First-principles data

* trigonal MgPtTeO6 in P-31c, #163: DFT (r2SCAN) me* in the ab plane 1.3 mₑ, effective electron mass in the c direction 1.8 mₑ
* C26H26Cd2N4O10 in P-1: r2SCAN+rVV10 electron effective mass along an axis tilted 18 degrees from [110] 33 mₑ, electron effective mass along an axis tilted 23 degrees from [1−10] 42 mₑ
* monoclinic RbHgPdF6 in C2, #5: DFT (r2SCAN) electron effective mass along an axis tilted 2 degrees from [101] 18 mₑ, electron effective mass me* along the b direction 47 mₑ
* Ca4AsSe2I in P2/m: r2SCAN+rVV10 electron effective mass me* along the b direction 0.29 mₑ, [101]-direction electron mass 0.31 mₑ, [10−1]-direction electron mass 1.9 mₑ